{"formula": "Ni2NbTaSi2", "sg": "Pmn2_1", "xc": "TM", "remark": "doubtful: it includes the strain energy of another functional's geometry", "energy relative to the composition-weighted average of NbNiSi and TaNiSi in their Pnma forms [meV/atom]": -1.174}